Compound, Functional, "d_TS(ad–Zn), shortest, lowest-barrier hop [Å]", Height above the topmost atom of the clean surface at the saddle point of the lowest-barrier hop [Å], Bader charge at the saddle point of the lowest-barrier hop [e], Adatom spin moment magnitude (Hirshfeld) at the lowest-barrier hopping saddle point [Bohr magnetons]
O monomer on Zn(0001), r2SCAN+rVV10, 1.84, 1.18, -1.19, 0.00